Calculated properties

1. MnCo₃ (0001) in No. 166, film 9.9 angstroms in thickness: PBEsol (remark: doubtful: the cells may be in different spin or electronic states, so their differences needn't come from the stated change) net moment 0.99 μB/atom
2. Co₃CuAl₂ (110) in No. 99, film 5.9 angstroms in thickness: HSE06 net moment 0.84 μB/atom
3. HfZrVS₆ in No. 8: LDA net moment 0.11 μB/atom
4. CeP₂ (010) in No. 14, film 6.2 angstroms in thickness: BEEF-vdW net moment 0.17 μB/atom
5. RhNi₃, (100)-cut slab, ~8 Å thick ({0001} of the parent hexagonal lattice), outermost Ni replaced by Pd: HSE06 net moment 0.68 μB/atom
6. Fe₂CoNi₂ (0001) in No. 166, film 10.1 angstroms in thickness: PBEsol net moment 1.58 μB/atom
7. NdP₅ (001) in No. 11, film 5.2 angstroms in thickness: PBEsol net moment 0.50 μB/atom
8. eta-Mn₃N₂: HSEsol (remark: not the ground state) net moment 2.34 μB/atom
9. WCr₂ (001) in No. 139, film 4.4 angstroms in thickness: SCAN+rVV10 net moment 2.01 μB/atom
10. FeCo₃Ni₃ in No. 176: HSE06 net moment 1.49 μB/atom
11. KOsF₆ in No. 166: r2SCANh net moment 0.38 μB/atom
12. CoPtNi₃ (11-20) in No. 160, film 5.1 angstroms in thickness: LDA net moment 0.82 μB/atom
13. InCdTiCl₆ (11-20) in No. 149, film 13.2 angstroms in thickness: HSEsol net moment 0.11 μB/atom
14. HfZrMoO₆ in No. 1: revM11 net moment 0.22 μB/atom
15. IrCoGe₂ (110) in No. 225, film 8.5 angstroms in thickness: LDA net moment 0.01 μB/atom
16. FeZn (110) in No. 123, film 5.4 angstroms in thickness: r2SCAN net moment 1.29 μB/atom
17. K₂MnGeF₆ (10-10) in No. 148, film 7.0 angstroms in thickness: HSE06 net moment 0.50 μB/atom
18. Nb2Co7 in C2/m, (001) surface, 5.8 Å film: HSE06 net moment 1.53 μB/atom
19. Ir₂Co, (110)-cut slab, ~9 Å thick ({100} of the parent cubic lattice): r2SCAN net moment 0.75 μB/atom
20. MnRhNiGa in No. 216: PBEsol+SOC net moment 1.11 μB/atom
21. IrCo₂Pt in No. 129: PBEsol+SOC net moment 0.83 μB/atom
22. PdCoGe in No. 129: MS-PBEl net moment 0.27 μB/atom
23. NpI₃ in No. 176: optPBE-vdW (remark: not the ground state) net moment 1.00 μB/atom
24. MnRu₃Ir₂ in No. 10: r2SCAN net moment 0.31 μB/atom
25. FeIn2S4 in I-42m: HSE06 net moment 0.57 μB/atom
26. MgCr5Te6Se2 in R3m: PBEsol net moment 1.14 μB/atom
27. GdP₅ in No. 11: r2SCAN net moment 1.17 μB/atom
28. FePt4Pd in P4/mmm, (110) surface, 5.8 Å film: r2SCAN net moment 0.74 μB/atom
29. Fe₃Ir (0001) in No. 166, film 5.1 angstroms in thickness: PBEsol net moment 2.00 μB/atom
30. PdNi, (11-20)-cut slab, approximately 8 Å thick: PBEsol net moment 0.53 μB/atom
31. SrCoTeO₅ (110) in No. 15, film 10.4 angstroms in thickness: r2SCAN net moment 0.38 μB/atom
32. HCoOCl (11-20) in No. 186, film 8.2 angstroms in thickness: HISS net moment 0.75 μB/atom